DFT-PBEsol gives a Mn$_{5}$V$_{4}$Nb(110) slab (P4/mmm, tetragonal) (8.1 Å film) (remark: doubtful) a work function φ of 4.8 eV. hybrid DFT (HSE06) gives the Pd$_{Nb}$ defect in A15 RhNb$_{3}$ (1 in 24) an average DOS within approximately ±0.4 eV of the Fermi level of 0.592 states/eV per atom. hybrid DFT (HSE06) predicts that a neutral Au-on-Ga antisite (4-fold site) in CaAuZnGa2 (Imm2) (25-atom cell, from the pure elements) (remark: doubtful: it includes the strain energy of another functional's geometry) has a formation enthalpy of 0.1 eV. hybrid DFT (HSE06) predicts that the Rh$_{Zn}^{×}$ defect in Zn$_{4}$RhSc (F-43m, cubic) (24-atom cell, from the pure elements) (remark: doubtful: it includes the strain energy of another functional's geometry) has a formation enthalpy of 0.3 eV. DFT (r2SCAN) gives the Au$_{Pd}$ defect in Al$_{3}$PdRh$_{2}$ (P4/mmm, tetragonal) (1 in 4) an average DOS within approximately ±0.4 eV of the Fermi level of 0.297 states/eV per atom. hybrid DFT (HSE06) gives the P$_{B}$ defect in Ru$_{7}$B$_{3}$ (P6$_{3}$mc, hexagonal) (8.33% P) an average DOS within approximately ±0.4 eV of the Fermi level of 0.636 states/eV per atom. DFT (LDA) predicts that CoFePBr (Pmm2, orthorhombic) has an average DOS within approximately ±0.2 eV of the Fermi level of 0.698 states/eV per atom and an average band velocity magnitude at E$_{F}$ of 2.236 10⁵ m/s. PET-OMAD-S (machine-learned potential) predicts that the Cl$_{S}$ defect in AlCuSTe (I2$_{1}$2$_{1}$2$_{1}$, orthorhombic) (1 in 8) has a substitution energy of 0.8 eV. DFT (LDA) predicts that the Cd$_{Mg}$ defect (next to 3 Ir and 5 Rh) in Rh$_{3}$IrMg$_{4}$ (R-3m, rhombohedral) (1 in 16) has an average DOS within approximately ±0.4 eV of the Fermi level of 0.837 states/eV per atom. HISS gives the Te$_{I}$ defect in FeSrO$_{6}$I (P312, trigonal) (1 in 6) (remark: not the ground state; doubtful: the run may have ended in a false, metastable or unconverged electronic or spin state) a calculated maximum bandgap in the neighbourhood of the Fermi energy of 3.190 eV and a calculated gap between the highest occupied and lowest unoccupied levels of 0.000 eV. rVV10 gives the As$_{Te}$ defect (site 2 of 2) in WNbSe$_{3}$Te (P3m1, trigonal) (1 in 6) a substitution energy of 0.6 eV. DFT (LDA) gives Mg substituting for Bi in Sc4ZrNi2Bi (Fmmm) (1 in 4) (remark: doubtful: it includes the strain energy of another functional's geometry) a substitution energy of 2.3 eV.